{"compound": "orthorhombic Sr2MgAu4In3", "space_group": "No. 21", "system": "Li_{Au} (site 1 of 3), 1 in 12", "method": "r²SCAN+SOC", "density of states within about 0.4 eV of the Fermi level [states/eV per atom]": 0.479}
{"compound": "hexagonal Zr5AlC2", "space_group": "No. 187", "system": "neutral Va_{Al}, 32-atom cell", "method": "PBEsol", "density of states within about 0.4 eV of the Fermi level [states/eV per atom]": 0.658}
{"compound": "orthorhombic SrCu2O3", "space_group": "No. 65", "system": "Hf_{Cu}, 1 in 12", "method": "PBEsol", "density of states within about 0.4 eV of the Fermi level [states/eV per atom]": 0.306}
{"compound": "triclinic Si27PC4", "space_group": "No. 1", "system": "far pair", "method": "MS1", "remark": "doubtful: the cells may differ in a second way, such as a distortion that only some of them made, so their differences needn't come from the stated change", "density of states within about 0.4 eV of the Fermi level [states/eV per atom]": 0.042}
{"compound": "tetragonal W2B", "space_group": "No. 140", "method": "LDA", "density of states within about 0.4 eV of the Fermi level [states/eV per atom]": 0.544}
{"compound": "trigonal Hf2TaNb3C6", "space_group": "No. 164", "system": "neutral Va_{C} (next to 3 Hf and 3 Nb), 48-atom cell", "method": "r²SCAN+SOC", "density of states within about 0.4 eV of the Fermi level [states/eV per atom]": 0.304}
{"compound": "Mg4La2AuAg", "space_group": "Amm2", "method": "HSE06", "density of states within about 0.4 eV of the Fermi level [states/eV per atom]": 0.505}
{"compound": "cubic Ba4SrSn3O12", "space_group": "No. 229", "system": "neutral Sr_{Ba}, 40-atom cell", "method": "HSE06", "density of states within about 0.4 eV of the Fermi level [states/eV per atom]": 0.639}